DFT results

Crystal & Symmetry & Method & Average volume per atom [Å³ per atom] \\
\hline
Zr2TiSnTe8 & P2/m & WC & 29.6 \\
NbWTi2O8 & Pm, #6 & MACE-MPA-0 (machine-learned potential) & 11.7 \\
KBi2 & Fd-3m & PBEsol & 35.2 \\
InGa$_2$N$_3$ & P6$_3$mc, no. 186 & PBEsol & 12.7 \\